Calculations on rhombohedral Ti2V2W3 in #166 with r2SCAN yield an ε1 at 633 nm of 0.05 and an Im(ε) at 633 nm of 20. With r2SCAN, we obtain for orthorhombic Sc4NiGe8 in #25 an ε1 at 633 nm of 0.13 and an Im(ε) at 633 nm of 22.